Computed values

With r2SCAN+rVV10, we obtain for ClF3 on Si-CH3-terminated α-cristobalite SiO2(101) (4.9 Si-CH3 per nm²) (not dissociated, surface concentration 0.61E14 cm-2) (remark: not checked against measurements; at best metastable, as a reacted form is lower in r2SCAN+rVV10) an adsorption energy (negative if bound) of -0.47 eV.
With RPBE-D3//r2SCAN+rVV10, we obtain for SF4 on the hydroxylated (-111) facet of monoclinic-phase ZrO2 bearing 4.5 bridging OH nm⁻² (not dissociated, surface concentration 0.75E14 cm-2) (remark: not checked against measurements; at best metastable, as a reacted form is lower in r2SCAN+rVV10) an adsorption energy (negative if bound) of -0.60 eV.
Calculations on CH3 adsorbed on Rh(111) precovered with 6.0 CH3 per nm² (1.01 nm² cell) with optB88-vdW//rev-vdW-DF2 (remark: the same calculation in rev-vdW-DF2 missed its lab check on clean surfaces) yield an adsorption energy (negative if bound) of -1.85 eV and a change in adsorption energy from the clean surface (positive if weaker) of 0.14 eV.
Calculations on Cl2 on Cl-terminated Si0.5Ge0.5(100)-(2×1), with one Cl per dimer atom (not dissociated, surface concentration 0.82E14 cm-2) with r2SCAN+rVV10 (remark: not checked against measurements; one random arrangement of the alloy; at best metastable, as a reacted form is lower in r2SCAN+rVV10) yield an adsorption energy (negative if bound) of -0.21 eV.